Simulation summary

| Compound | Space group | Theory | Mn 3d contribution to N(EF) in states per eV per Mn atom | Fe 3d contribution to N(EF) in states per eV per Fe atom | As 4s contribution to N(EF) in states per eV per As atom | As 4p contribution to N(EF) in states per eV per As atom |
|---|---|---|---|---|---|---|
| orthorhombic Mn2FeAs2 | #72 | r2SCAN | 0.092 | 0.51 | 0.009 | 0.12 |